{"compound": "YCuSb2", "space_group": "P4/nmm", "method": "r2SCAN", "mean CLTE (100 K) [×10⁻⁶ K⁻¹]": 13.6, "mean CLTE (200 K) [×10⁻⁶ K⁻¹]": 16.0, "mean CLTE (300 K) [×10⁻⁶ K⁻¹]": 16.6, "mean CLTE (400 K) [×10⁻⁶ K⁻¹]": 16.8, "mean CLTE (500 K) [×10⁻⁶ K⁻¹]": 16.8, "mean CLTE (700 K) [×10⁻⁶ K⁻¹]": 16.9}
{"compound": "Hf3TiN4", "space_group": "Pm-3m", "method": "r2SCAN", "mean CLTE (100 K) [×10⁻⁶ K⁻¹]": 3.0, "mean CLTE (200 K) [×10⁻⁶ K⁻¹]": 5.1, "mean CLTE (300 K) [×10⁻⁶ K⁻¹]": 6.4, "mean CLTE (400 K) [×10⁻⁶ K⁻¹]": 7.0, "mean CLTE (500 K) [×10⁻⁶ K⁻¹]": 7.4, "mean CLTE (700 K) [×10⁻⁶ K⁻¹]": 7.8}
{"compound": "cubic aluminium arsenide", "measured": "linear thermal expansion coefficient = 5.2 10⁻⁶/K (sphalerite, 300 to 1100 K, mean, from lattice parameter data)", "method": "r2SCAN", "mean CLTE (100 K) [×10⁻⁶ K⁻¹]": 0.8, "mean CLTE (200 K) [×10⁻⁶ K⁻¹]": 3.4, "mean CLTE (300 K) [×10⁻⁶ K⁻¹]": 4.5, "mean CLTE (400 K) [×10⁻⁶ K⁻¹]": 5.0, "mean CLTE (500 K) [×10⁻⁶ K⁻¹]": 5.2, "mean CLTE (700 K) [×10⁻⁶ K⁻¹]": 5.4}
{"compound": "CaCrP2O7", "space_group": "P-1", "method": "r2SCAN+U", "mean CLTE (100 K) [×10⁻⁶ K⁻¹]": 5.7, "mean CLTE (200 K) [×10⁻⁶ K⁻¹]": 8.5, "mean CLTE (300 K) [×10⁻⁶ K⁻¹]": 9.7, "mean CLTE (400 K) [×10⁻⁶ K⁻¹]": 10.3, "mean CLTE (500 K) [×10⁻⁶ K⁻¹]": 10.7, "mean CLTE (700 K) [×10⁻⁶ K⁻¹]": 11.2}
{"compound": "Ta3W", "space_group": "Immm", "method": "r2SCAN", "mean CLTE (100 K) [×10⁻⁶ K⁻¹]": 4.0, "mean CLTE (200 K) [×10⁻⁶ K⁻¹]": 5.2, "mean CLTE (300 K) [×10⁻⁶ K⁻¹]": 5.5, "mean CLTE (400 K) [×10⁻⁶ K⁻¹]": 5.6, "mean CLTE (500 K) [×10⁻⁶ K⁻¹]": 5.7, "mean CLTE (700 K) [×10⁻⁶ K⁻¹]": 5.8}
{"compound": "chalcopyrite zinc silicon diphosphide", "space_group": "I-42d", "method": "r2SCAN", "mean CLTE (1000 K) [×10⁻⁶ K⁻¹]": 6.8, "mean CLTE (1300 K) [×10⁻⁶ K⁻¹]": 6.8}
{"compound": "Sr2Cu3O5", "space_group": "Cmmm", "method": "r2SCAN", "mean CLTE (100 K) [×10⁻⁶ K⁻¹]": 5.6, "mean CLTE (200 K) [×10⁻⁶ K⁻¹]": 9.9, "mean CLTE (300 K) [×10⁻⁶ K⁻¹]": 11.6, "mean CLTE (400 K) [×10⁻⁶ K⁻¹]": 12.4, "mean CLTE (500 K) [×10⁻⁶ K⁻¹]": 12.8, "mean CLTE (700 K) [×10⁻⁶ K⁻¹]": 13.2}
{"compound": "disilicon dinitride oxide", "space_group": "Cmc21", "method": "r2SCAN", "mean CLTE (1000 K) [×10⁻⁶ K⁻¹]": 3.3, "mean CLTE (1300 K) [×10⁻⁶ K⁻¹]": 3.5}
{"compound": "LN-type zinc tin trioxide", "method": "r2SCAN", "mean CLTE (1000 K) [×10⁻⁶ K⁻¹]": 9.2, "mean CLTE (1300 K) [×10⁻⁶ K⁻¹]": 9.3}
{"compound": "elemental manganese", "space_group": "I-43m", "measured": "linear thermal expansion coefficient = 22.8 10⁻⁶/K (complex cubic, 293 to 373 K)", "method": "r2SCAN", "mean CLTE (100 K) [×10⁻⁶ K⁻¹]": 11.8, "mean CLTE (200 K) [×10⁻⁶ K⁻¹]": 16.7, "mean CLTE (300 K) [×10⁻⁶ K⁻¹]": 17.9, "mean CLTE (400 K) [×10⁻⁶ K⁻¹]": 18.4, "mean CLTE (500 K) [×10⁻⁶ K⁻¹]": 18.6, "mean CLTE (700 K) [×10⁻⁶ K⁻¹]": 18.7}
{"compound": "Y4C3", "space_group": "I-43d", "method": "r2SCAN", "mean CLTE (1000 K) [×10⁻⁶ K⁻¹]": 10.5, "mean CLTE (1300 K) [×10⁻⁶ K⁻¹]": 10.6}
{"compound": "3C-carborundum", "measured": "linear thermal expansion coefficient = 4 10⁻⁶/K (beta, ceramic, 298 to 773 K, sintered with B and C, near full density)", "method": "r2SCAN", "mean CLTE (100 K) [×10⁻⁶ K⁻¹]": 0.2, "mean CLTE (200 K) [×10⁻⁶ K⁻¹]": 1.2, "mean CLTE (300 K) [×10⁻⁶ K⁻¹]": 2.5, "mean CLTE (400 K) [×10⁻⁶ K⁻¹]": 3.4, "mean CLTE (500 K) [×10⁻⁶ K⁻¹]": 4.0, "mean CLTE (700 K) [×10⁻⁶ K⁻¹]": 4.6}